DFT results

When Pd5In in Cmmm is calculated with GGA-PBEsol, the E_f is -0.32 eV atom⁻¹.
When In7P2As2Sb3 in R3m (+1.2% uniaxial strain along [0001]) is calculated with PET-OMat-S (machine-learned potential), the average volume per atom is 31.8 Å³ per atom.
We ran GGA-PBEsol on Ga3AlN2Sb2 in R3m and found that its C33 is 142.4 GPa, its C44 is 8.16 GPa, its polycrystalline Poisson's ratio ν (Hill average) is 0.405, its isotropic aggregate V_P is 3.602 km/s, its isotropic aggregate V_S is 1.442 km/s and its Debye characteristic temperature from elastic data is 183.7 K.
We ran MS-PBEl on ordered TaGe0.25Si1.75 in P4mm and found that its average volume per atom is 14.7 Å³ per atom.
When SrTaIr in P4/nmm is calculated with PET-OMAD-S (machine-learned potential), the average volume per atom is 24.6 Å³ per atom.
When In6NP2As3 in P3m1 is calculated with PBEsol+D3(BJ) (remark: doubtful: it includes the strain energy of another functional's geometry), the E_f is 0.00 eV atom⁻¹.
When GaAl2AsN2 in P3m1 is calculated with HSE, the theoretical VBM–CBM gap is 0.00 eV.
When KZnSb in P63/mmc is calculated with r²SCAN, the E_f is -0.52 eV atom⁻¹.
When LiZnSBr in P3m1 is calculated with r²SCAN, the mean κ_lat (T = 300 K) is 7.947 W/m·K, the phonon thermal conductivity perpendicular to the c-axis at 300 K is 9.328 W/m·K, the κ_ph ∥ c at 300 K is 5.184 W/m·K and the average κ_L at 300 K (isotopically pure) is 8.228 W/m·K.
When YCu in P63/mmc (on the lattice of YPt) is calculated with r²SCAN, the electronic density of states near the Fermi level (within about 0.2 eV) is 1.099 states/eV per atom, the average Fermi velocity is 3.229 10⁵ m/s, the spin polarization near the Fermi level is 31.53 % and the largest local spin magnetic moment μ_spin is 0.129 μ_B.
When RhAsTe in Pca21 is calculated with N12, the average volume per atom is 19.2 Å³ per atom.
We ran GGA-PBEsol on NbCu5 in F-43m (on the lattice of ZrCu5) (remark: doubtful) and found that its resistivity ρ at 300 K is 80.9 μΩ cm.
We ran HSE03+SOC on Sc2SiTe in R-3m and found that its theoretical VBM–CBM gap is 0.00 eV.
We ran HSE on CuAgAl2O4 in I-4 and found that its max. Γ phonon freq. (computed cell) is 805.1 cm⁻¹.
When V2MoCu in Fm-3m is calculated with r²SCAN, the minimum optical phonon frequency ω_min at the Γ point (imaginary modes negative) is 185.9 cm⁻¹, the λ_e-ph is 0.740 and the electronic mean free path ℓ at 300 K is 1.614 nm.
When ZrTa3C4 in Cmmm is calculated with HSE, the theoretical VBM–CBM gap is 0.00 eV.
When HgPbS in P3m1 is calculated with GGA-PBEsol, the average volume per atom is 26.6 Å³ per atom.
When ordered In0.25Ga0.75Te0.5Se0.5 in R3m (-0.5% biaxial strain in the (0001) plane) is calculated with rVV10, the minimum optical phonon frequency ω_min at the Γ point (imaginary modes negative) is 19.30 cm⁻¹.
We ran DD-RSH-CAM on MgAgGaTe3 in Cm and found that its theoretical smallest direct gap is 1.283 eV.
When In3Ga2AlAs6 in C222 is calculated with GGA-PBEsol, the Debye characteristic temperature from elastic data is 281.7 K.
When hcp cadmium (at 3 GPa) is calculated with SOGGA, the minimum optical phonon frequency ω_min at the Γ point (imaginary modes negative) is 49.19 cm⁻¹.
We ran DFT-LDA on Ta2W4Nb in R-3m (remark: doubtful: the average over energy may be far from the value at the Fermi level itself, and can even change the other way) and found that its electronic density of states near the Fermi level (within about 0.2 eV) is 0.554 states/eV per atom.
We ran optB88-vdW on TiRuRhAl in Imm2 and found that its electronic density of states near the Fermi level (within about 0.4 eV) is 0.158 states/eV per atom.
We ran PET-OMAD-S (machine-learned potential) on ordered Cs1.5Rb0.5S in P-4m2 and found that its bulk modulus is 16 GPa.